formula & symmetry & case & functional & remark & ballistic conductance per unit width for a Fermi level shift of -0.2 eV [G₀/nm] & ballistic conductance per unit width for a Fermi level shift of -0.1 eV [G₀/nm] & ballistic conductance per unit width for a Fermi level shift of +0.1 eV [G₀/nm] & ballistic conductance per unit width for a Fermi level shift of +0.2 eV [G₀/nm] \\
\hline
Nb & Im-3m & free-standing 0.5 nm thick (100) film, 3 atomic layers, 300 K, current along [011] & DFT-r2SCAN & not checked against measurements & 8.53 & 8.14 & 6.02 & 4.62 \\